Calculated properties

gaseous SiF(OMe)2⁻, singlet, anion of: fluorodimethoxosilicon by ωB97X-D3(BJ) => zero-point energy 2.352 eV
gaseous BF3(NCMe)⁺, doublet, in loosely held pieces, cation of: (acetonitrile)trifluoroboron by ωB97X-D3(BJ) => zero-point energy 1.525 eV
gaseous GaH2Et⁺, doublet, cation of: ethyldihydridogallium by ωB97X-D3(BJ) => zero-point energy 2.066 eV
gaseous Zr(tBu)Cl3, name: (tert-butyl)trichlorozirconium by ωB97X-D3(BJ) => zero-point energy 3.372 eV
gaseous Pt(CO)2(SMe2)⁺, doublet, cation of: dicarbonyl(dimethyl sulfide)platinum by ωB97X-D3(BJ) => zero-point energy 2.565 eV
gaseous Ga(NH2)2⁻, singlet, anion of: diamidogallium by ωB97X-D3(BJ) => zero-point energy 1.313 eV, lowest harmonic wavenumber 196 cm-1, highest harmonic wavenumber 3617 cm-1
gaseous Fe(C2H4)(CO)3⁻, doublet, anion of: tricarbonyl(ethylene)iron by ωB97X-D3(BJ) => zero-point energy 2.112 eV
gaseous WF5(SMe)⁺, doublet, cation of: pentafluoro(methanethiolato)tungsten by ωB97X-D3(BJ) => zero-point energy 1.389 eV
gaseous AlMe2(Me-amd)⁻, doublet, anion of: (N,N'-dimethylacetamidinato)dimethylaluminium by ωB97X-D3(BJ) (remark: the ion is at best metastable) => zero-point energy 5.421 eV
gaseous GeCl3(SMe)⁺, doublet, cation of: trichloro(methanethiolato)germane by ωB97X-D3(BJ) => zero-point energy 1.173 eV
gaseous ZnCl(O2CH)⁻, doublet, anion of: chloro(formato)zinc by ωB97X-D3(BJ) => zero-point energy 0.640 eV, lowest harmonic wavenumber 71 cm-1, highest harmonic wavenumber 2943 cm-1
gaseous MgCp⁻, singlet, anion of: (cyclopentadienyl)magnesium by ωB97X-D3(BJ) => zero-point energy 2.246 eV
gaseous YCl3(NH3), name: amminetrichloroyttrium by ωB97X-D3(BJ) => zero-point energy 1.128 eV, lowest harmonic wavenumber 65 cm-1, highest harmonic wavenumber 3599 cm-1
gaseous MoS2⁺, doublet, cation of: molybdenum disulfide by ωB97X-D3(BJ) => zero-point energy 0.091 eV
gaseous ReH⁺, sextet, cation of: rhenium monohydride by ωB97X-D3(BJ) => zero-point energy 0.131 eV, harmonic wavenumber 2118 cm-1
gaseous InH3(OMe2)⁻, doublet, in loosely held pieces, anion of: (dimethyl ether)trihydridoindium by ωB97X-D3(BJ) => zero-point energy 2.620 eV
gaseous IrOF4⁺, singlet, cation of: tetrafluorooxoiridium by ωB97X-D3(BJ) => zero-point energy 0.381 eV, lowest harmonic wavenumber 109 cm-1, highest harmonic wavenumber 1200 cm-1
gaseous InCpMe2, name: (cyclopentadienyl)dimethylindium by ωB97X-D3(BJ) => zero-point energy 4.217 eV
gaseous MoF3(NH2), name: amidotrifluoromolybdenum by ωB97X-D3(BJ) => zero-point energy 0.853 eV, lowest harmonic wavenumber 33 cm-1, highest harmonic wavenumber 3669 cm-1
gaseous SnEt2Cl, name: chlorodiethyltin by ωB97X-D3(BJ) => zero-point energy 3.582 eV
gaseous SnMe3(NEt2), name: (diethylamido)trimethyltin by ωB97X-D3(BJ) => zero-point energy 6.755 eV
gaseous GeMe3(NEtMe), name: (ethylmethylamino)trimethylgermane by ωB97X-D3(BJ) => zero-point energy 6.032 eV
gaseous IF5⁻, doublet, anion of: iodine pentafluoride by ωB97X-D3(BJ) => zero-point energy 0.206 eV, lowest harmonic wavenumber 28 cm-1, highest harmonic wavenumber 554 cm-1
gaseous ReMe⁺, sextet, cation of: methylrhenium by ωB97X-D3(BJ) => zero-point energy 0.948 eV, lowest harmonic wavenumber 574 cm-1, highest harmonic wavenumber 3130 cm-1